When vanadium metal (Im-3m) is calculated with LDA (VWN), the density of states N(E) averaged over approximately EF ± 0.4 eV is 1.687 states/eV per atom.

We ran vdW-DF-C09 on YZr4O9 (P1) (at 2.5 GPa) and found that its density of states N(E) averaged over approximately EF ± 0.4 eV is 0.300 states/eV per atom.

When Ti6Nb2CN (Fm-3m) is calculated with r2SCAN+SOC, the density of states N(E) averaged over approximately EF ± 0.4 eV is 0.748 states/eV per atom and the E_mix (ref. Ti3NbN and Ti3NbC, both Pm-3m) is -8.955 meV per atom.

We ran DFT (r2SCAN) on In2Al4N3As3 (P3m1) (on the lattice of Ga2Al4N3As3) and found that its density of states N(E) averaged over approximately EF ± 0.4 eV is 0.069 states/eV per atom.

We ran hybrid DFT (HSE06) on Ba2SrLaO4 (C2/m) and found that its density of states N(E) averaged over approximately EF ± 0.4 eV is 0.208 states/eV per atom, its highest Γ-point phonon frequency of the simulation cell is 374.8 cm-1 and its E_mix (ref. Ba3LaO4 and Sr3LaO4, both C2/m) is -9.967 meV per atom.

We ran r2SCAN+SOC on SrMo2Si2C (P4/mmm) and found that its density of states N(E) averaged over approximately EF ± 0.4 eV is 0.422 states/eV per atom.

We ran DFT-PBEsol on LiPd2Cu9 (P-3m1) and found that its density of states N(E) averaged over approximately EF ± 0.4 eV is 0.321 states/eV per atom.

We ran DFT (r2SCAN) on Ga2BiSbS4 (P2) and found that its density of states N(E) averaged over approximately EF ± 0.4 eV is 0.114 states/eV per atom and its highest Γ-point phonon frequency of the simulation cell is 352.8 cm-1.

When Ba6In2ON (Fm-3m) is calculated with SCAN, the density of states N(E) averaged over approximately EF ± 0.4 eV is 0.827 states/eV per atom.

When CuPb2As3 (Cc) (+3% biaxial strain in the (010) plane) is calculated with r2SCAN+SOC, the density of states N(E) averaged over approximately EF ± 0.4 eV is 0.252 states/eV per atom.

When Y2Rh3Ge (R-3m) is calculated with DFT (r2SCAN), the density of states N(E) averaged over approximately EF ± 0.4 eV is 0.501 states/eV per atom.

When Ta4Ni7Ir (C2/m) is calculated with DFT-PBEsol, the density of states N(E) averaged over approximately EF ± 0.4 eV is 0.976 states/eV per atom, the Voigt–Reuss–Hill shear modulus is 84.33 GPa, the Young's modulus (Voigt–Reuss–Hill average) is 226.7 GPa, the highest Γ-point phonon frequency of the simulation cell is 252.1 cm-1, the E_mix (ref. TaIr2 and TaNi2, both Cmmm) is -16.02 meV per atom and the Voigt-Reuss-Hill Poisson ratio ν_VRH is 0.344.

When Sn4Ge7Si (P3m1) (-1% biaxial strain in the (0001) plane) is calculated with hybrid DFT (HSE06), the density of states N(E) averaged over approximately EF ± 0.4 eV is 0.113 states/eV per atom, the strain energy per atom is 2.431 meV per atom and the mean biaxial stress (tension positive) is -1.371 GPa.

We ran r2SCAN+D4 on MgZnSi (F-43m) and found that its density of states N(E) averaged over approximately EF ± 0.4 eV is 0.079 states/eV per atom.

When TaTiHf2Nb2Si4 (P2/m) is calculated with DFT (r2SCAN), the density of states N(E) averaged over approximately EF ± 0.4 eV is 0.356 states/eV per atom, the highest Γ-point phonon frequency of the simulation cell is 477.1 cm-1 and the E_mix (ref. TaTiNb4Si4 and TaTiHf4Si4, both P4/m) is -6.910 meV per atom.

We ran DFT (LDA) on Zr8LiPdAg2 (I4/mmm) and found that its density of states N(E) averaged over approximately EF ± 0.4 eV is 0.787 states/eV per atom.